Computed values

[r²SCAN shifted to the HSE06 gap + SOC] monoclinic Rb2Ba2UO6 (rubidium barium uranium oxide) (space group C2/m): refractive index at long wavelengths = 1.76, electronic permittivity = 3.10, refractive index at 589 nm = 1.79, birefringence at long wavelengths = 0.088, birefringence at 589 nm = 0.097, Abbe number = 34